DFT results

Calculations on monoclinic C2N2S2Sr (space group C2/c) with hybrid DFT (HSE06) yield a calculated least direct gap of 5.05 eV and a calculated band gap with spin-orbit coupling of 5.00 eV.
Calculations on orthorhombic La2O5Zr (space group Pnma) with hybrid DFT (HSE06) yield a calculated least direct gap of 5.21 eV and a calculated band gap with spin-orbit coupling of 5.20 eV.
Calculations on orthorhombic BGa3O6 (space group Pnma) with hybrid DFT (HSE06) yield a calculated least direct gap of 5.01 eV and a calculated band gap with spin-orbit coupling of 4.92 eV.
As measured, Bi2O12S3 (phase not stated) has a density of 5.08 g/cm³. With hybrid DFT (HSE06), we obtain for rhombohedral Bi2O12S3 (space group R-3) a calculated least direct gap of 6.05 eV, a calculated band gap with spin-orbit coupling of 4.66 eV, a density of 3.95 g/cm³ and an energy above competing phases of -42 meV/atom.
Calculations on Sr2TmTaO6 (space group P21/c) with hybrid DFT (HSE06) (remark: 4f levels left out) yield a calculated least direct gap of 5.58 eV.
Calculations on Ca3ZnS4 (space group P-43m) with hybrid DFT (HSE06) yield a calculated least direct gap of 3.63 eV.
Calculations on cubic Ga2OTi6 (space group Fm-3m) with DFT (r2SCAN) yield a calculated least direct gap of 0.21 eV.
As measured, BInO3 (R-3c) has a band gap of 5.3 eV (calcite type, powder). Calculations on calcite-type BInO3 (space group R-3c) with hybrid DFT (HSE06) yield a calculated least direct gap of 5.19 eV and a calculated band gap with spin-orbit coupling of 4.70 eV.
With r2SCAN+rVV10, we obtain for orthorhombic CdCu2Se4Si (space group Pmn21) a calculated least direct gap of 0.82 eV.
With hybrid DFT (HSE06), we obtain for orthorhombic CrO3Rb2 (space group Cmce) a calculated least direct gap of 3.30 eV.
With r2SCAN+rVV10, we obtain for melilite-type Be2Nd2O7Si (remark: 4f levels left out) a calculated least direct gap of 5.57 eV.
Calculations on KNaLaTaO5 (space group P4/nmm) with hybrid DFT (HSE06) yield a calculated least direct gap of 5.22 eV.
With r2SCAN+rVV10, we obtain for orthorhombic SiTe (space group Cmc21) a calculated least direct gap of 0.73 eV.
With hybrid DFT (HSE06), we obtain for orthorhombic Ba3CeTe7 (space group Imm2) a calculated least direct gap of 0.85 eV.
Experiment gives Ba5O21Si8 (C2/c) a density of 3.93 g/cm³ (Eu-doped). With r2SCAN0, we obtain for monoclinic Ba5O21Si8 (space group C2/c) a calculated least direct gap of 7.39 eV, a density of 3.92 g/cm³ and an energy above competing phases of 4 meV/atom.
Measurements on O5STi (orthorhombic, Pmn21) find a density of 2.96 g/cm³. With HSEsol, we obtain for orthorhombic O5STi (space group Pnma) a calculated least direct gap of 3.78 eV, a density of 2.83 g/cm³ and an energy above competing phases of -38 meV/atom.
With hybrid DFT (HSE06), we obtain for tetragonal Ca4F6O (space group P42/nmc) a calculated least direct gap of 6.46 eV.
Calculations on tetragonal AlCuMg2Se4 (space group I-42m) with hybrid DFT (HSE06) yield a calculated least direct gap of 2.76 eV and a calculated band gap with spin-orbit coupling of 2.71 eV.
Measurements on AlCaGdO4 (I4/mmm) find a band gap of 4.5 eV (single crystal). With hybrid DFT (HSE06), we obtain for orthorhombic AlCaGdO4 (space group Aem2) a calculated least direct gap of 5.09 eV and a calculated band gap with spin-orbit coupling of 5.08 eV.
Calculations on rhombohedral BiLi3S3 (space group R-3) with hybrid DFT (HSE06) yield a calculated least direct gap of 3.18 eV and a calculated band gap with spin-orbit coupling of 2.23 eV.
Calculations on orthorhombic AgF5Na4 (space group Immm) with hybrid DFT (HSE06) yield a calculated least direct gap of 4.57 eV.
Calculations on Be2Si2Sb3P (space group C2) with r2SCAN+rVV10 yield a calculated least direct gap of 0.92 eV.
Calculations on rhombohedral Ga2Se6Zn3 (space group R3) with hybrid DFT (HSE06) yield a calculated least direct gap of 2.21 eV, a calculated band gap with spin-orbit coupling of 2.11 eV, a density of 5.02 g/cm³ and an energy above competing phases of 22 meV/atom.
With DFT (r2SCAN), we obtain for rhombohedral Ba2O6SrTe (space group R-3) a calculated least direct gap of 4.38 eV.